Computed values

tetragonal (P42/nmc) ZrO2 with La on 6.25% of the cation sites and Ta on 6.25% of the cation sites, clamped to the polar phase's (001) plane at -2% biaxial strain, in its own lowest orientation, one quasi-random Zr28La2Ta2O64 cell / HSE06 on r2SCAN+rVV10 geometries (remark: not checked against measurements) / E_HOMO − E_HOMO(polar Pca2_1 film), anion-aligned -0.12 eV / conduction band edge relative to that of the polar Pca21 film, with levels aligned at the anions 0.08 eV
tetragonal P42/nmc Hf0.5Zr0.5O2 with La and Ta substituting 6.25% and 6.25% of the cations, respectively, polar-phase (001) in-plane lattice, ε∥ = -2%, this phase in its lowest-energy epitaxial orientation, single quasirandom Hf14Zr14La2Ta2O64 supercell / HSE06 on r2SCAN+rVV10 geometries (remark: not checked against measurements) / E_HOMO − E_HOMO(polar Pca2_1 film), anion-aligned -0.14 eV / conduction band edge relative to that of the polar Pca21 film, with levels aligned at the anions 0.05 eV
tetragonal (P42/nmc) ZrO2 with uncompensated vacancies on 1.56% of the O sites, clamped to the polar phase's (111) plane at +2% biaxial strain, in its own lowest orientation, Zr32O63 cell / HSE06 on r2SCAN+rVV10 geometries (remark: not checked against measurements) / E_HOMO − E_HOMO(polar Pca2_1 film), anion-aligned 0.03 eV / conduction band edge relative to that of the polar Pca21 film, with levels aligned at the anions 0.12 eV
antipolar Pbca phase of ZrO2 with Gd substituted on 12.5% of the cation sites and 3.12% of the O sites vacant for charge compensation, polar-phase (001) in-plane lattice, ε∥ = 0%, this phase in its lowest-energy epitaxial orientation, single quasirandom Zr28Gd4O62 supercell / HSE06 on r2SCAN+rVV10 geometries (remark: not checked against measurements; a more distorted form of the stress-free polar phase is lower; 4f levels left out) / E_HOMO − E_HOMO(polar Pca2_1 film), anion-aligned -0.06 eV / conduction band edge relative to that of the polar Pca21 film, with levels aligned at the anions 0.12 eV
monoclinic P21/c ZrO2, epitaxially strained to the (011) plane of the polar phase at +1% biaxial strain, in its own lowest-energy orientation / HSE06 on r2SCAN+rVV10 geometries (remark: not checked against measurements) / E_HOMO − E_HOMO(polar Pca2_1 film), anion-aligned -0.12 eV / conduction band edge relative to that of the polar Pca21 film, with levels aligned at the anions -0.26 eV
tetragonal (P42/nmc) HfO2 with Al on 12.5% of the cation sites and compensating vacancies on 3.12% of the O sites, clamped to the polar phase's (111) plane at 0% biaxial strain, in its own lowest orientation, one quasi-random Hf28Al4O62 cell / HSE06 on r2SCAN+rVV10 geometries (remark: not checked against measurements; a more distorted form of the stress-free polar phase is lower; the tetragonal cell is distorted, and is tetragonal only on average) / E_HOMO − E_HOMO(polar Pca2_1 film), anion-aligned -0.01 eV / conduction band edge relative to that of the polar Pca21 film, with levels aligned at the anions 0.39 eV
Gd-doped Pbcn HfO2 (6.25 cat.% Gd) with compensating O vacancies on 1.56% of O sites, polar-phase (111) in-plane lattice, ε∥ = +2%, this phase in its lowest-energy epitaxial orientation, single quasirandom Hf30Gd2O63 supercell / HSE06 on r2SCAN+rVV10 geometries (remark: not checked against measurements; 4f levels left out) / E_HOMO − E_HOMO(polar Pca2_1 film), anion-aligned -0.20 eV / conduction band edge relative to that of the polar Pca21 film, with levels aligned at the anions -0.09 eV
Sn:Hf0.5Zr0.5O2 in the non-polar Pbcn phase, 6.25% Sn on cation sites, polar-phase (001) in-plane lattice, ε∥ = -2%, this phase in its lowest-energy epitaxial orientation, single quasirandom Hf15Zr15Sn2O64 supercell / HSE06 on r2SCAN+rVV10 geometries (remark: not checked against measurements) / E_HOMO − E_HOMO(polar Pca2_1 film), anion-aligned -0.40 eV / conduction band edge relative to that of the polar Pca21 film, with levels aligned at the anions 0.04 eV